IrNi7 in Fm-3m, +3% uniaxial strain along [001], other dimensions held / DFT-r2SCAN / computed band gap 0.0 eV
Ni3PtAg5 in Imm2, spins ferromagnetic / DFT-HSE06 / density of states within about 0.4 eV of the Fermi level 0.239 states/eV per atom / spin polarisation near the Fermi level -11.41 % / largest spin moment on one atom 0.973 μB